Calculated properties

formula, symmetry, system, method, remark, result
gaseous ZrCl3(NCO), -, -, PBE0-D3(BJ), -, "d(Zr-Cl), centre to ligand 2.323 Å; d(Zr-N), centre to ligand 2.001 Å; intrinsic atomic orbital (IAO) charge of the central Zr atom 1.36 e; Q_Bader of the central Zr 2.44 e"
cubic Sr3Ir4Sn4, "I-43m, No. 217", r2SCAN structure, r²SCAN+SOC + Boltzmann transport with a constant relaxation time, the same calculation in r2SCAN missed its lab check on Hall coefficients for a constant mean free path; the mean Hall coefficient's sign depends on the scattering that is assumed, "normal Hall coefficient at 295 K (low field, negative for n-type conduction) -9.23 ×10⁻¹⁰ m³/C"
Co(tmeda)Cl2/SiCl4/H2 thermal ALD process for CoSi on Co/Si-terminated CoSi(100), -, "doses: 10 Pa for 2 s then 100 Pa for 10 s then 100 Pa for 10 s, with 5 s purges, tmeda: tetramethylethylenediamine", a mean-field microkinetic model on optB88-vdW//rev-vdW-DF2 (worse than guessing on published processes), "this model missed its lab check; growth from the precursor alone may be false; the precursor already loosens a ligand as it lands; the model has no sink for the precursor's carbon, so any that stays limits growth; self-limited growth, off the film's composition", net number of Co atoms deposited per unit area per cycle at 200 °C 2.8 atoms/nm²; net number of Si atoms deposited per unit area per cycle at 200 °C 1.4 atoms/nm²; net number of Co atoms deposited per unit area per cycle at 300 °C 4.5 atoms/nm²; net number of Si atoms deposited per unit area per cycle at 300 °C 0.21 atoms/nm²; net number of Co atoms deposited per unit area per cycle at 400 °C 3.4 atoms/nm²; net number of Si atoms deposited per unit area per cycle at 400 °C 0.030 atoms/nm²
MoOI3(ads) → MoI3(ads) + O(ads) on hexagonal MoSi2(10-11) (Si termination), -, -, rev-vdW-DF2, this method missed its lab check; the surface itself rearranges; the saddle has no imaginary mode on a rigid slab, activation energy (Ea) relative to the adsorbed reactant state 0.67 eV
"hydroxylated wurtzite ZnO(0001), with 5.6 bridging OH per nm²", -, "Cl atom (bonded to Mo, and to Zn of the surface; Cl-Mo 2.48 Å, Cl-surface Zn 2.42 Å) of intact adsorbed MoO2Cl2, coverage 0.92 per nm²", r²SCAN on r²SCAN+rVV10 geometries, "the slab has an unscreened polarization field; partly dissociated, with a bond stretched by over 18%; a bond of the surface opens", "net Bader charge of the chlorine atom in the ground state -0.62 e; final-state Bader charge of Cl, including the core-hole charge 0.03 e; screening electrons gained by the adsorbate with the core hole (Bader count, which overstates charge transfer) 0.28"
anatase TiO2 with 4 Ga for Ti and 2 O vacancies in 8 formula units, -, "lowest arrangement found, stress-free, space group P1, the ideal anatase cell's axes a ≤ b", PBEsol on r²SCAN+rVV10 geometries, not checked against measurements; the anatase cell is probably only metastable; the anatase cell is partly reconstructed, mean Z*aa(Ti) 4.53 e; mean Born effective charge Z*bb of Ti 5.10 e; Born effective charge along c averaged over all Ti ions 5.62 e; mean Z*aa(Ga) 3.44 e; mean Born effective charge Z*bb of Ga 3.31 e; Born effective charge along c averaged over all Ga ions 3.31 e
an isolated pair of neutral Ni and Ba atoms, -, "lowest electronic state found, head-on collision, by centre-of-mass energy", scalar-relativistic PBE0, not checked against measurements, minimum approach distance at an energy of 1 eV 1.790 Å; minimum approach distance at an energy of 3 eV 1.694 Å; minimum approach distance at an energy of 10 eV 1.526 Å; minimum approach distance at an energy of 30 eV 1.323 Å; minimum approach distance at an energy of 100 eV 1.078 Å; minimum approach distance at an energy of 300 eV 0.863 Å
the sublimation 1/2 In2(dmap)2(Me)4(s) → InC7H18NO(g), -, "molecular crystal, space group P21/c, 4 formula units per primitive cell, an ordered model of a disordered crystal", PBE0-D4//rev-vdW-DF2, the same calculation in rev-vdW-DF2 missed its lab check on differences between like compounds, vibrationless sublimation energy Δ_subE at 0 K 128.0 kJ mol⁻¹; Δ_subH at 298 K (approximated by static Δ_subE − 2RT) 123.1 kJ mol⁻¹
the gas-phase dissociation SiF3(OSiH3) → SiF2(OSiH3) + F, -, -, PBE0-D3(BJ)//ωB97X-D3(BJ), not checked against measurements, bond dissociation energy D_0 6.77 eV
the reaction SiIN(CH3)2* → N(CH3)2* + SiI* on Si-terminated Mo3Si(110), -, -, harmonic transition-state theory on RPBE//rev-vdW-DF2, -, log10 of the forward rate constant in s⁻¹ at 200 °C 7.6; log10 of the forward rate constant in s⁻¹ at 300 °C 8.7; log10 of the forward rate constant in s⁻¹ at 400 °C 9.5; log10 of the reverse reaction rate per site in s⁻¹ at unit coverages and 300 °C 9.6
rhombohedral ZnInGaO4, "R3m, No. 160", Pt in an interstitial position (Pt_{i}), DD-RSH-CAM, this charge state isn't settled, minimum Pt–O interatomic distance in charge state +4 1.98 Å; minimum Pt–O interatomic distance in charge state +2 1.98 Å
otherwise clean Si (001)-2×1 surface with +1.5% in-plane lattice strain, -, "reaction SiH2* → SiH* + H* (decomposition of an adsorbed fragment; the group's H moves to a surface Si atom that is bonded to its site) bridging neighbouring atoms of two dimers in one row (Si and Si), 2.44 nm² cell", transition-state theory on RPBE//r²SCAN+rVV10, "r2SCAN+rVV10 missed its lab check on barriers; a bare dimer is flat rather than buckled in some state; a state with two lone dangling bonds may have a lower, spin-polarized form; on this stretched face a flat dimer may be lower", log10 of the rate constant in s⁻¹ at 400 °C 7.5; log10 of the rate constant in s⁻¹ at 600 °C 8.9; log10 of the rate constant in s⁻¹ at 800 °C 9.7; log10 of the rate constant in s⁻¹ at 1000 °C 10.3
aqueous species Ga(OH)2(H2O)4⁺, -, "octahedral, singlet", ωB97M-V/SMD//B3LYP-D4 with no outer waters, -, HOMO level -10.870 eV; LUMO eigenvalue (state may have diffuse character) 0.322 eV; implicit-solvent free energy of solvation -358.5 kJ mol⁻¹; electric dipole moment with respect to the center of mass 4.54 D
O in place of N at the 180° domain wall on (10-10) in wurtzite AlN, -, "the zigzag inversion boundary IDB*, at -2% biaxial strain across the polar axis, charge +1, one defect per 92 Å² of wall", r²SCAN+rVV10, "not checked against measurements; uncorrected for its images' field, which can attract the wall", "defect binding energy at the domain wall, where positive values favor binding 0.155 eV; absolute energy difference between the two domains 0.000 eV"
interstitial oxygen in amorphous indium gallium oxide (In:Ga = 1:1), -, "mean over 6 sites with 1 In + 2 Ga around the defect's anion, Fermi level at the conduction band minimum, against ½O2", HSE, "a learned potential made the glass; not checked against measurements, and a related check on crystals missed", formation energy of the defect in the -2 charge state -0.57 eV
"AB-type thermal ALD process for Ru on Ru(0001) (A = Ru(DMPD)2, B = (CH3)3CNH2)", -, "doses: 10 Pa for 2 s then 100 Pa for 10 s, with 5 s purges, dmpd: 2,4-dimethylpentadienyl", a mean-field microkinetic model on r²SCAN+rVV10//rev-vdW-DF2 (worse than guessing on published processes), "this model missed its lab check; the model has no sink for the precursor's carbon, so any that stays limits growth; no growth of Ru, with solid C favoured; that may be false, as this functional puts deposition too far uphill", net number of Ru atoms deposited per unit area per cycle at 100 °C 0.00 atoms/nm²; net number of Ru atoms deposited per unit area per cycle at 200 °C 0.00 atoms/nm²; net number of Ru atoms deposited per unit area per cycle at 300 °C 0.00 atoms/nm²; net number of Ru atoms deposited per unit area per cycle at 400 °C 0.00 atoms/nm²